First-principles data

Task: estimate the RPBE//r2SCAN+rVV10 result for the reaction SiH2CH3* + H* → SiH2* + CH4(g) (elimination from an adsorbed fragment; the group's CH3 leaves with the other site's H) at two neighbouring rebonded atoms at a step's foot (Si-SiH2CH3 and Si-H) on otherwise H-passivated Si(001)-2×1 surface with rebonded SB steps (surface supercell of 4.73 nm²) (remark: not checked against measurements; other bonds change too; the path's product lies well above the lowest).
Answer: reaction energy ΔE_r to the isolated products 1.17 eV, reaction energy, final state = products on the surface before desorption 1.27 eV and desorption energy of the gas-phase product -0.10 eV

Task: estimate the r2SCAN ΔSCF on r2SCAN+rVV10 geometries result for an O atom (in C5H7O2; bonded to C, and to In of the surface; one of 2 alike) of reacted acetylacetone (enol) (split into C5H7O2 (on In) and H (on O)) on fluorinated bixbyite In₂O₃(111) with a bridging fluorine density of 3.4 × 10¹⁴ cm⁻² (0.56 nm⁻² coverage) (remark: its lab check passed, but had no case like this; other products may be lower).
Answer: E_B(O 1s) (adsorbate-free surface E_vac = 0, calibrated to one experimental line) 536.86 eV, O 1s binding energy shift relative to the substrate peak 1.47 eV, initial-state contribution to the O 1s core-level shift relative to the substrate peak 0.57 eV and final-state contribution to the O 1s core-level shift relative to the substrate peak 0.90 eV